UDyO4 [Fd-3m], (331)-oriented surface | DFT-r2SCAN (remark: may be polar) | surface energy: 1.14 J m-2